NaCuFe2Se4 in I-4, No. 82 by r²SCAN+rVV10 -> density 4.62 g/cm³, energy above competing phases 68 meV/atom, cohesive energy 3.74 eV/atom
Mn4F13 in P1 by r²SCAN+rVV10 -> density 3.66 g/cm³, energy above competing phases 38 meV/atom, cohesive energy 4.24 eV/atom
YbB6 in Pm-3m by r²SCAN -> density 5.69 g/cm³, energy above competing phases -70 meV/atom, cohesive energy 6.09 eV/atom, states at Fermi level 0.25 per eV per atom [lab value: density = 5.55 g/cm³ (cubic, theoretical (X-ray) density)]
calcium metaborate (CaB2O4) in Aea2, No. 41 by r²SCAN -> density 2.72 g/cm³, energy above competing phases 27 meV/atom, cohesive energy 6.60 eV/atom [lab value: CaB2O4 (calciborite, Pccn): density = 2.88 g/cm³ (measured specific gravity)]
CaCoO3 in P21/c by r²SCAN+U -> density 4.57 g/cm³, energy above competing phases 105 meV/atom
NiFeCr4S8 in P2/m, No. 10 by r²SCAN -> density 4.19 g/cm³, energy above competing phases 25 meV/atom, cohesive energy 4.24 eV/atom
LiH5TeO6 in P1, No. 1 by r²SCAN+rVV10 -> density 3.33 g/cm³, energy above competing phases 43 meV/atom, cohesive energy 3.74 eV/atom
KMnBr2Cl2 in R-3 by PBE -> density 2.91 g/cm³, energy above competing phases 16 meV/atom, cohesive energy 2.93 eV/atom
Th3PaO8 in Cmmm, No. 65 by r²SCAN -> density 10.09 g/cm³, cohesive energy 8.00 eV/atom
SrPS3 in P21/c, No. 14 by PBE -> density 2.88 g/cm³, energy above competing phases -108 meV/atom, cohesive energy 4.00 eV/atom
CeNb3O9 in Cmmm, No. 65 by r²SCAN -> density 5.17 g/cm³, energy above competing phases 7 meV/atom, cohesive energy 6.87 eV/atom, states at Fermi level 0.14 per eV per atom
W2NiC2 in I4/mmm, No. 139 by r²SCAN -> density 13.77 g/cm³, energy above competing phases 298 meV/atom, cohesive energy 7.01 eV/atom, states at Fermi level 0.52 per eV per atom